| Crystal | Symmetry | Functional | Remark | Enthalpy of formation [eV per atom] |
|---|---|---|---|---|
| La<sub>6</sub>In<sub>2</sub>NO | Fm-3m, #225 | HSE06 | doubtful: it includes the strain energy of another functional's geometry | -1.29 |